Computed values

Calculations on KRbLaYTe$_2$S$_2$ (space group P2/m) with PBEsol yield a V/N of 32.7 Å3/atom. With rMS-RPBEl, we obtain for Sc$_2$PdRh (space group P4/mmm) a V/N of 17.5 Å3/atom. With r2SCAN, we obtain for K$_2$YBiS$_4$ (space group P2/m) a V/N of 26.6 Å3/atom. Calculations on TaAl$_2$ (space group P6/mmm) with PBEsol yield a V/N of 15.9 Å3/atom. Calculations on ordered MgSe$_{0.5}$Te$_{0.5}$ (space group I$\bar{4}$2d) (under biaxial strain of +1.5% in the (100) plane) with PET-OMat-S (machine-learned potential) yield a V/N of 30.8 Å3/atom. Calculations on MnFe$_2$Al$_3$ (space group Cmmm) with HISS yield a V/N of 14.2 Å3/atom. Calculations on MgCuP (space group F$\bar{4}$3m) with PET-OMAD-S (machine-learned potential) yield a V/N of 16.0 Å3/atom. With HSE06, we obtain for BaTl$_2$Te$_4$ (space group Cccm) a V/N of 39.5 Å3/atom. Calculations on ordered Li$_2$S$_{0.5}$Se$_{0.5}$ (space group R$\bar{3}$m) with r2SCAN yield a V/N of 16.5 Å3/atom. With PET-OMAD-S (machine-learned potential), we obtain for ordered Sc$_{1.5}$In$_{0.5}$YN$_3$ (space group P3m1) a V/N of 12.4 Å3/atom. With r2SCAN, we obtain for Cd2Zn3 (space group P-3m1) a V/N of 19.1 Å3/atom. With PET-OMat-S (machine-learned potential), we obtain for Ni$_2$Cu (space group P$\bar{3}$m1) a V/N of 11.0 Å3/atom.